Computed values

reaction Ru(dmbd)(CO)3* → Ru(CO)3* + dmbd* on Ru(10-11), dmbd: 2,3-dimethylbutadiene by harmonic transition-state theory on RPBE//rev-vdW-DF2 (remark: a ligand is bound by another atom than usual; it probably has a faster way to split; only an estimate, as no saddle converged) → log10 of the site-normalized backward rate constant in s⁻¹ at unit coverages, 300 °C 5.5
L12 Al3Sc in Pm-3m, r2SCAN structure by LAK + Boltzmann transport with a constant mean free path (remark: the same calculation in r2SCAN missed its lab check) → apparent Hall density at T = 295 K based on the magnitude of the average R_H 27.0 ×10²² cm⁻³, Hall mobility per nm of mean free path at 295 K 0.175 cm²/Vs
the gas-phase dissociation GeCl3(OSiMe3)⁺ → GeCl3⁺ + OSiMe3 by ωB97M-V//ωB97X-D3(BJ) (remark: not checked against measurements) → energy of dissociation at 0 K 3.43 eV
amorphous indium gallium zinc oxide with an atomic ratio of In:Ga:Zn = 2:1:3, O atom (bonded to 1 In, 1 Ga and 2 Zn; 2.95 Å from the defect) at interstitial H (charge -1; as a hydroxyl; nearest metals Zn at 2.3 Å, Zn at 2.4 Å, Zn at 2.5 Å, In at 2.5 Å and Zn at 2.7 Å) by r2SCAN (remark: such values missed their lab check; a learned potential made the glass; it may ionize in a larger cell; metals trap two of the electrons, and in HSE06 such forms are almost never as stable as charge +1; includes a lasting rearrangement of the glass) → electric quadrupole coupling constant C_Q of the O-17 nucleus -1.85 MHz, quadrupolar asymmetry parameter η_Q 0.50
Ni₁₂BaB₆ in R3̄m, no. 166, r2SCAN-optimized geometry by r²SCAN + Boltzmann transport with a constant relaxation time (remark: this method missed its lab check on Hall coefficients for a constant mean free path; a component's sign depends on the scattering that is assumed) → ordinary R_H at 295 K (H ∥ a, low-field limit, negative if electron-like) -1.54 ×10⁻¹⁰ m³/C, low-field ordinary R_H (295 K, H ∥ c) -0.274 ×10⁻¹⁰ m³/C, ordinary Hall effect (OHE) coefficient averaged over orientations at 295 K (weak field, negative for electrons) -1.12 ×10⁻¹⁰ m³/C
Ruddlesden-Popper Ba2TiO4, (001) film at -2% biaxial strain, space group I4/mmm, the ideal Ruddlesden-Popper cell's axes a ≤ b, single domain at 0 K and fixed strain by LDA (remark: the same calculation in r2SCAN+rVV10 missed its lab check) → large-signal out-of-plane permittivity over ±1 MV/cm 21.9, induced out-of-plane polarisation at a field of 1 MV/cm 1.85 μC/cm², energy stored per unit volume at a through-thickness field of 1 MV/cm 0.91 J/cm³
bixbyite In₂O₃, In-site Cr, charge +1, spin 1, on the In site with 6 O at a mean 2.19 Å, about C2 symmetry, nucleus: In with 6 O at 2.12 to 2.32 Å, 3.37 Å from the atom with the most spin, mean of 2 alike by DD-PBE0 on HSE06 geometries → ¹¹⁵In nuclear quadrupole coupling constant -100 MHz, integrated spin magnetization in the atom's Voronoi volume 0.003 electrons
gas-phase dissociative ionization e⁻ + MgH(tBu) → MgH⁺ + tBu + 2 e⁻ by PBE0-D3(BJ)//ωB97X-D3(BJ) (remark: not checked against measurements) → thermodynamic threshold energy at 0 K 8.89 eV